[r²SCAN] monoclinic NbMg2N3 (No. 14): shear modulus G = 133 GPa, E-modulus = 315 GPa
[HSE] triclinic V7ScSr32N32 (No. 1): calculated VBM–CBM gap = 0.73 eV